Calculated properties

At the r²SCAN level, tetragonal Rh2PdGa2 (space group P4/mbm) shows a reflectivity at 450 nm of 50 %, a reflectivity at 550 nm of 62 %, a reflectivity at 633 nm of 64 % and a reflectivity at 650 nm of 64 %.
At the r²SCAN level, tetragonal Hf2Pt9Au (space group P4/mmm) shows a reflectivity at 450 nm of 57 %, a reflectivity at 550 nm of 64 %, a reflectivity at 633 nm of 60 % and a reflectivity at 650 nm of 59 %.
At the r²SCAN level, hexagonal Sc3IrAl3Ge2 (space group P-62m) shows a reflectivity at 450 nm of 48 %, a reflectivity at 550 nm of 50 %, a reflectivity at 633 nm of 48 % and a reflectivity at 650 nm of 47 %.
At the r²SCAN level, cubic MgNbRh2 (space group Fm-3m) shows a reflectivity at 450 nm of 55 %, a reflectivity at 550 nm of 47 %, a reflectivity at 633 nm of 42 % and a reflectivity at 650 nm of 43 %.
At the r²SCAN level, Sc5S7 (space group C2/m) shows a reflectivity at 450 nm of 31 %, a reflectivity at 550 nm of 24 %, a reflectivity at 633 nm of 20 % and a reflectivity at 650 nm of 19 %.
At the r²SCAN level, tetragonal YPtGa3 (space group I4mm) shows a reflectivity at 450 nm of 52 %, a reflectivity at 550 nm of 59 %, a reflectivity at 633 nm of 59 % and a reflectivity at 650 nm of 59 %.
According to r²SCAN, monoclinic Pd3Te2Se2 (space group C2/m) has a reflectivity at 450 nm of 68 %, a reflectivity at 550 nm of 70 %, a reflectivity at 633 nm of 72 % and a reflectivity at 650 nm of 72 %.
At the r²SCAN level, tetragonal Ti5Ge2Sb (space group I4/mcm) shows a reflectivity at 450 nm of 45 %, a reflectivity at 550 nm of 48 %, a reflectivity at 633 nm of 49 % and a reflectivity at 650 nm of 48 %.